aluminum nitride in P4<sub>2</sub>/mnm, aluminum-site magnesium (MgAl) / hybrid DFT (HSE06) (remark: further charges may be stable) / transition level above valence band (0/-1): 0.72 eV / transition level below conduction band (0/-1): 4.48 eV; vs experimental value: AlN (P63mc): defect level above the valence band = 510 meV (for Mg, acceptor, approximate value, optical and electrical measurements); AlN (wurtzite, P63mc): defect level above the valence band = 510 meV (for Mg, acceptor activation energy)
Ca2 Mo1 O6 Sc1(10-1) surface in P2<sub>1</sub>/c, O-terminated, with O and O beneath / r2SCAN+U / moment within spheres of topmost atoms (Mo): 0.46 μB
Mg4 N12 P6 S1(211) surface in I-43m, terminated by a half-occupied layer of N, with N beneath, from the bulk band edges / DFT (r2SCAN) / ionization energy: 6.60 eV
Cu2O in Cmcm, (110) surface, ending in Cu over O, from the bulk band edges / DFT (r2SCAN) / electron affinity: 4.96 eV; vs experimental value: Cu2O (cuprite, Pn-3m): electron affinity = 3.1 eV (300 K, approximate value)
NASICON-type BaZr<sub>4</sub>(PO<sub>4</sub>)<sub>6</sub>, zirconium-on-barium antisite defect (ZrBa) / r2SCAN with HSE06 band edges (remark: further charges may be stable) / unpaired electrons (charge +2): 0.00 / unpaired electrons (charge +1): 1 / unpaired electrons (charge 0): 2 / unpaired electrons (charge -1): 3
o-hafnium oxide in Pca2<sub>1</sub>, hafnium-site zirconium neighboring hafnium-site tantalum (ZrHf–TaHf) / hybrid DFT (HSE06) (remark: some electrons of Ta_Hf–Zr_Hf(-5) may be the host's own; Ta_Hf–Zr_Hf(-5) may not be converged) / net spin moment (charge -5): 0 μB
Er1 Fe2 Ge2(101) surface in I4/mmm, terminated by a half-occupied layer of Er, with Fe beneath / DFT (r2SCAN) (remark: 4f moments left out) / moment within spheres of topmost atoms (Fe): 2.59 μB
Cu3Au-type NiPt<sub>3</sub>(100) surface, NiPt-terminated, with 2 Pt beneath / DFT (r2SCAN) / work function: 5.30 eV